First-principles data

r2SCAN+rVV10 predicts that the (100) surface of Cs2SnTe4 in Pnma has a surface energy σ of 0.27 J/m². r²SCAN gives Pd2PtBi in Pmma a mean atomic volume of 17.5 Å³ per atom. r²SCAN gives orthorhombic TaFeGe in No. 62 a computed bandgap energy of 0.00 eV. HSEsol predicts that monoclinic KBiO$_2$ in No. 15 has a computed bandgap energy of 2.66 eV.